Computed values

Crystal & System & Method & Remark & Result \\
\hline
gas-phase dissociative electron attachment e⁻ + InCp → In + Cp⁻ & - & B2GP-PLYP-D3(BJ)//ωB97X-D3(BJ) & not checked against measurements & thermochemical threshold energy at 0 K 1.50 eV \\
amorphous In-Ga-Zn oxide (In:Ga:Zn = 4:2:3) & O atom (bonded to 1 In and 2 Ga; 2.91 Å from the defect) at an O vacancy (charge +2; the missing O was bonded to 2 In and 2 Zn; nearest metals Zn at 2.3 Å, In at 2.5 Å, Zn at 2.6 Å, In at 3.1 Å and In at 3.3 Å) & LAK on r2SCAN geometries & such values missed their lab check; a learned potential made the glass & quadrupole coupling C_Q of ¹⁷O 6.30 MHz \\
(210) surface of brookite (Pbca) TiO2 & long axis a, bare, lowest termination found & r2SCAN+rVV10 & not checked against measurements & surface energy 1.13 J/m² \\
removal of one chlorine atom from an isolated IrCl4 molecule to leave IrCl3 & - & ωB97M-V//ωB97X-D3(BJ) & not checked against measurements & bond dissociation energy at 0 K 2.09 eV \\
gas-phase ion-pair formation e⁻ + Si(NMe2)2(NEtMe) → Si(NMe2)2⁺ + NEtMe⁻ + e⁻ & - & PBE0-D3(BJ)//ωB97X-D3(BJ) & not checked against measurements & thermochemical threshold energy at 0 K 8.86 eV \\
fivefold-coordinated site on GaF3(01-12) & reaction Ga* + 3 F* + 2 SiCl4(g) → Ga vacancy + GaFCl2(g) + 2 SiFCl3(g) at a top Ga atom (originally bonded to 5 F), 2.01 nm^2 surface supercell & RPBE//r2SCAN+rVV10 & r2SCAN+rVV10 missed its lab check on which materials etch & overall reaction energy per atom removed 0.60 eV \\
a-InGaZnO4 at a low density of 4.75 g/cm³ & In atom (bonded to 5 O at 2.09 to 2.18 Å), defect-free quenched configuration #6 & DFT (r2SCAN) & such values missed their lab check, which had only other elements; a learned potential made the glass & quadrupole coupling C_Q of ¹¹⁵In 118 MHz; field-gradient asymmetry η 0.39 \\
CO2 adsorbed on Mo(110) & - & rev-vdW-DF2 & - & shortest bond from adsorbate O to surface Mo 2.16 Å; shortest bond from adsorbate C to surface Mo 2.10 Å; O-C bond length within the adsorbate 1.36 Å \\
Gd-doped wurtzite GaN with Gd on 33.3% of cation sites & single-domain (0001) epitaxial film, -1% biaxial strain, alloy modeled by one Ga32Gd16N48 SQS & r2SCAN+rVV10 & - & clamped-ion piezoelectric constant e33 -0.93 C/m²; internal-strain part of the piezoelectric constant e33 2.24 C/m²; clamped-ion elastic constant C33 343 GPa \\
adsorbate-free Ru(0001) & C atom (in C8H20N2Si; bonded to N and 3 C; C-N 1.51 Å, C-C 1.52 to 1.53 Å) of reacted SiH2(NHtBu)2 (split into C8H21N2Si (on Ru) and H (on Ru)), surface coverage 0.63 nm⁻² & r2SCAN ΔSCF on r2SCAN+rVV10 geometries & its lab check passed, but had no case like this; other products may be lower & core-level C 1s binding energy (from the Fermi level, calibrated to one measured line) 286.05 eV \\
O vacancy near where SiO2 meets the (11-20) face of 4H-SiC & interface 1, depth 2.0 Å into a-SiO2, 2 silicon neighbors & hybrid DFT (HSE06) & one site in one model; this method missed its lab check & isotropic Si-29 hyperfine coupling of the atom with the most spin (charge state +1) -103.8 MHz \\
monoclinic Hf0.5Zr0.5O2, space group P21/c, with Ga on 3.12% and Ta on 3.12% of cation sites & fully relaxed, single Hf15Zr15GaTaO64 SQS & r2SCAN+rVV10 & - & effective coordination number of Ga 5.7; mean bond length of Ga 2.024 Å; effective coordination number of Hf 6.7; mean bond length of Hf 2.127 Å; effective coordination number of Zr 6.7; mean bond length of Zr 2.136 Å \\
strontium-doped Hf0.5Zr0.5O2, monoclinic P21/c polymorph, 9.38% cation-site substitution, 4.69% of O sites vacant as compensation & fully relaxed, single Zr15Hf14Sr3O61 SQS & DFT (r2SCAN) & not checked against measurements & energy relative to the polar Pca21 phase -27.3 meV per formula unit \\
H at an interstitial site in amorphous In-Ga oxide (In:Ga = 1:2 at. ratio) & 180-atom model no. 3 & HISS & a learned potential made the glass; the activation energy is too high, to judge by measurements & long-range migration barrier from the deepest site (charge +1) 1.27 eV \\
In-Ga-Zn oxide (amorphous, 2:1:1 metal atomic ratio) & H atom (neighbours Zn at 1.70 Å (which has 3 O), Ga at 1.99 Å (2 O), In at 2.14 Å (5 O); nearest O at 2.69 and 2.88 Å) at an O vacancy holding one H (charge -1; as H on metal; the missing O was bonded to 1 In, 1 Ga and 1 Zn; nearest metals Zn at 1.9 Å, In at 2.2 Å, Ga at 2.4 Å, Ga at 3.0 Å and Ga at 3.4 Å) & LAK on r2SCAN geometries & such values missed their lab check, which had only other elements; a learned potential made the glass; metals trap two of the electrons, and in HSE06 such forms are almost never as stable as charge +1; includes a lasting rearrangement of the glass & quadrupole coupling C_Q of ²H 0.038 MHz; field-gradient asymmetry η 0.80 \\
Mo(CO)6 on a β-Si3N4(0001) substrate with OH and NH areal densities of 6.0 and 6.0 nm⁻², respectively & associative (non-dissociative) adsorption at 0.67 nm⁻² & ωB97M-V//r2SCAN+rVV10 & not checked against measurements; the surface is metastable, as it has a lower form & adsorption energy (negative if bound) -0.69 eV \\